PET-MAD, harmonic, on a structure that the potential relaxed and DFT didn't predicts that Hg2Cu2SiSe5 (P-4) has a frequency of the softest zone-centre optic mode with a machine-learning interatomic potential (negative when imaginary) of 10 cm-1, a MLIP highest zone-center phonon frequency without the non-analytical correction of 394 cm-1, a lowest phonon frequency at cell-doubling wavevectors from a machine-learning potential (negative if imaginary) of 6 cm-1, an imaginary soft-mode frequency from an ML potential (most negative value, 0 if none) of 0 cm-1, a maximum phonon frequency (machine-learning potential) of 403 cm-1 and an average vibrational frequency calculated with a machine-learned force field of 144 cm-1.
DFT (r2SCAN) gives CrZr2Si2 (P4/mbm) a calculated density of 5.63 g/cm³, an energy above the lowest-energy combination of other phases of 95 meV per atom, a cohesion energy of 5.53 eV/atom and a total DOS at the Fermi energy of 0.71 per eV per atom.
r2SCAN+rVV10 gives NaLiS (Pnma) a calculated density of 2.04 g/cm³, an energy above the lowest-energy combination of other phases of -15 meV per atom and a cohesion energy of 3.35 eV/atom.
DFT (r2SCAN) gives WTi2B2C2(20-21) (P-6m2) a surface energy of 2.84 J/m².
hybrid DFT (HSE06) gives VGaO3 (P63/mmc) a volume per atom of 10.3 Å³/atom.
r2SCAN+DMFT at 600 K with a fixed double counting, paramagnetic gives Cr2Ti4C5As (P63/mmc) (double counting: fixed, bands: r2scan, kelvin: 600) a DMFT-calculated electronic gap of the paramagnet of 0.0 eV, a largest long-lived local moment along one axis in paramagnetic DMFT of 0.83 μB and a largest single-axis instantaneous local moment from dynamical mean-field theory of 2.11 μB.
DFT (r2SCAN) gives CoWNb2B3(041) (Cmcm) a surface energy of 3.47 J/m².
r2SCAN+rVV10 gives Ti3Te7 (P21/m) a volume per atom of 29.2 Å³/atom.
r2SCAN+rVV10 predicts that Mn2N3H5 (P-1) has a calculated density of 3.17 g/cm³, an energy above the lowest-energy combination of other phases of 95 meV per atom and a cohesion energy of 3.66 eV/atom.
r2SCAN+U+rVV10 gives SnCo2NiO6 (Pna21) a volume per atom of 10.4 Å³/atom.
DFT (r2SCAN) gives FeTi7C6N2 (Fm-3m) a volume per atom of 9.7 Å³/atom.
DFT (r2SCAN) predicts that SnInV4Nb2 (Pmmn) has a shear modulus of 76 GPa and a Young's modulus of 190 GPa.
r2SCAN+U gives BeCu2O3 (P-4m2) a volume per atom of 9.4 Å³/atom.
DFT (r2SCAN) gives Ti2MgSe3 (P63/mmc) an enthalpy of formation of -1.25 eV/atom.
the RPA on formation and cohesion (on r2SCAN's orbitals) gives Ba2OTe (P4/nmm) a ΔE_f^RPA of -2.49 eV/atom and a RPA cohesive energy of 4.55 eV/atom.
DFT (r2SCAN) gives the (102) surface of Co2GeSi (P21) (no spin) a WF of 4.74 eV.
r2SCAN+rVV10 gives Sr5P2O2 (Ima2) a volume per atom of 25.7 Å³/atom.
hybrid DFT (HSE06) gives BrF5 (Pnma) a calculated E_g^dir of 5.45 eV.
r2SCAN+D4 predicts that Pt2ZrHfGeSi (P21/m) has a calculated density of 12.78 g/cm³ and a total DOS at the Fermi energy of 0.069 per eV per atom.
r2SCAN+rVV10 gives SnSc2Te5 (Cm) a volume per atom of 30.7 Å³/atom.
r2SCAN+rVV10 gives ZnNi2MoP3 (P21/m) a calculated density of 6.44 g/cm³, an energy above the lowest-energy combination of other phases of 35 meV per atom, a cohesion energy of 4.51 eV/atom and a total DOS at the Fermi energy of 0.21 per eV per atom.
DFT (r2SCAN) gives Zr2CuO5 (P-1) a volume per atom of 12.0 Å³/atom.
DFT (r2SCAN) gives AgScMoO5 (P63/mmc) a volume per atom of 15.8 Å³/atom.
r2SCAN+D4 predicts that Ge2Sb4Te3 (P-3m1) has an incompressibility of 29 GPa.